rock-salt AlP in Fm-3m by MACE-MPA-0 (machine-learned potential) → vL (polycrystal) 7.461 km s⁻¹, polycrystalline transverse sound velocity 4.164 km s⁻¹, Debye temperature ΘD from the average sound velocity 545.0 K; vs observed: AlP (F-43m): Debye temperature = 687 K (300 K)
NbWMn2 in Fm-3m by MACE-MPA-0 (machine-learned potential) → vL (polycrystal) 5.749 km s⁻¹, polycrystalline transverse sound velocity 2.751 km s⁻¹, Debye temperature ΘD from the average sound velocity 382.1 K
Ba3GeO in Pm-3m by DFT-PBEsol → vL (polycrystal) 3.780 km s⁻¹, polycrystalline transverse sound velocity 2.236 km s⁻¹, Debye temperature ΘD from the average sound velocity 236.4 K
CaLa2O4 in Fd-3m by MACE-MPA-0 (machine-learned potential) → vL (polycrystal) 5.342 km s⁻¹, polycrystalline transverse sound velocity 2.853 km s⁻¹, Debye temperature ΘD from the average sound velocity 356.0 K
CoCu7 in Fm-3m by hybrid DFT (HSE06) (remark: not the ground state; doubtful) → vL (polycrystal) 4.847 km s⁻¹, polycrystalline transverse sound velocity 2.563 km s⁻¹, Debye temperature ΘD from the average sound velocity 371.4 K
Sr2LuFeO6 in Fm-3m by MACE-MPA-0+D3(BJ) (machine-learned potential) → vL (polycrystal) 5.829 km s⁻¹, polycrystalline transverse sound velocity 3.249 km s⁻¹, Debye temperature ΘD from the average sound velocity 458.3 K
Sc6AlGaO in P4_2/mmc by DFT-PBEsol → vL (polycrystal) 6.325 km s⁻¹, polycrystalline transverse sound velocity 3.655 km s⁻¹, Debye temperature ΘD from the average sound velocity 458.3 K
CoAg3 in Pm-3m by EAM (force field) → vL (polycrystal) 4.304 km s⁻¹, polycrystalline transverse sound velocity 2.141 km s⁻¹, Debye temperature ΘD from the average sound velocity 286.1 K
A15 Nb3Al in Pm-3n by PET-OMat-S (machine-learned potential) → vL (polycrystal) 5.066 km s⁻¹, polycrystalline transverse sound velocity 2.052 km s⁻¹, Debye temperature ΘD from the average sound velocity 265.4 K; vs observed: longitudinal speed of sound = 5.76 km/s (polycrystal, 300 K), Debye temperature = 283 K (A15)
HfSi3C4 in P-43m, Imm2 site ordering, fraction of unlike pairs = 50% by DFT (LDA) → vL (polycrystal) 7.630 km s⁻¹, polycrystalline transverse sound velocity 4.054 km s⁻¹, Debye temperature ΘD from the average sound velocity 599.0 K
Mg4La4CdHg3In4 in P-43m by PET-OMat-S (machine-learned potential) → vL (polycrystal) 3.232 km s⁻¹, polycrystalline transverse sound velocity 1.590 km s⁻¹, Debye temperature ΘD from the average sound velocity 178.4 K
ordered YTe0.5S0.5 in R-3m by hybrid DFT (HSE06) → vL (polycrystal) 4.799 km s⁻¹, polycrystalline transverse sound velocity 2.618 km s⁻¹, Debye temperature ΘD from the average sound velocity 298.3 K